Computed values

DFT (r2SCAN) gives MgRh2Al (P4/mmm) a formation energy of -0.9 eV per atom. hybrid DFT (HSE06) gives Cd replacing Al (Cd$_{\mathrm{Al}}$) in Al$_{2}$GaHf (I4/mmm) (on 1 of 18 sublattice sites) a density of states within about 0.4 eV of the Fermi level of 0.263 states/eV per atom. BLYP predicts that MoNaKO$_{2}$F$_{4}$ (1 0 0) (P4/nmm) (6.0 Å thick) has an electron affinity of 4.3 eV. optB88-vdW gives Ga$_{2}$Al$_{2}$Pd$_{2}$Sc$_{3}$ (Pm) (remark: doubtful: it includes the strain energy of another functional's geometry) a formation energy of -0.8 eV per atom. SevenNet-0 (machine-learned potential) gives Pd$_{6}$La$_{2}$B (R$\bar{3}$m) (remark: doubtful: it relaxed to a cell whose proportions differ from the given one's by over 8%) a lowest optical phonon at the zone centre (negative if imaginary) of 46.77 cm⁻¹. hybrid DFT (HSE06) predicts that a neutral Pd monovacancy (V$_{\mathrm{Pd}}$) in PdNa$_{2}$O$_{3}$ (C2/m) (vs. pure elements, 36 atoms/cell) (remark: doubtful: it includes the strain energy of another functional's geometry) has a formation energy of 6.9 eV. r2SCAN+SOC predicts that TiNbWRu (Pmmm) has a density of states within about 0.4 eV of the Fermi level of 0.592 states/eV per atom. PBEsol+SOC predicts that AcOBr (P4/nmm) has a calculated widest gap near the Fermi level of 3.883 eV and a calculated gap between filled and empty levels of 3.883 eV. r2SCAN+D3(BJ)-ATM predicts that PdPt$_{2}$ (1 1 0) (I4/mmm) (9.8 Å thick) has a density of states within about 0.2 eV of the Fermi level of 1.637 states/eV per atom. hybrid DFT (HSE06) gives Cd replacing In (Cd$_{\mathrm{In}}$) in cubic elpasolite InKCs$_{2}$Cl$_{6}$ (on 1 of 4 sublattice sites) a substitution energy of 3.1 eV. r2SCAN+D3(BJ) gives Mo$_{2}$ZrSe$_{4}$Te$_{2}$ (Cm) a formation energy of -0.7 eV per atom. DFT (PBEsol) predicts that Sr replacing La (Sr$_{\mathrm{La}}$) (10-fold site) in Pt$_{2}$La$_{3}$ (R$\bar{3}$) (on 1 of 18 sublattice sites) has a density of states within about 0.4 eV of the Fermi level of 0.927 states/eV per atom. LAK gives Cd4Te2SSe (Cm) (remark: doubtful: it includes the strain energy of another functional's geometry) a formation energy of -0.7 eV per atom. DFT-LDA gives AlPtHf (10$\bar{1}$0) (P$\bar{6}$2m) (12.3 Å thick) a calculated band gap of 0.0 eV. DFT (r2SCAN) predicts that Ge replacing In (Ge$_{\mathrm{In}}$) in InIrCa$_{2}$N (P4/mmm) (on 1 of 6 sublattice sites) has a lattice constant a of 5.103 Å, a lattice constant c of 3.794 Å, a mean distance from the doped site to its 8 nearest neighbours of 3.099 Å and a change in volume per atom of -0.736 %. HISS gives VIn$_{2}$O$_{5}$ (0 0 1) (Cmcm) (15.4 Å thick) a largest spin moment on one atom of 0.860 μB.